Calculated properties

Compound, Space group, Method, Remark, Energy of mixing from Cs2Li3Br5 and Cs2Na3Br5 in the C2/m structure [meV/atom]
Cs2Na2LiBr5, C2/m, PBEsol, doubtful: the cell and its end members may not have kept one structure, 30.52